Calculated properties

At the DFT (PBEsol) level, ScRu3Be2Al6 (space group P6/mmm) shows an average volume per atom of 13.8 A^3/atom. At the r²SCAN+rVV10 level, Li3SbS4 (lithium tetrathioantimonate) (space group Pmn21) shows an average volume per atom of 21.6 A^3/atom. At the r2SCAN meta-GGA level, Cs2MgCdF6 (space group Fm-3m) shows an average volume per atom of 16.1 A^3/atom. According to r²SCANh, Bi3Ge5BTeO18 (space group P1) has an average volume per atom of 14.2 A^3/atom.